Simulation summary

ZnIr9Mn2 (P4/mmm, #123); r2SCAN meta-GGA; density of states at the Fermi level 1.03 per eV per atom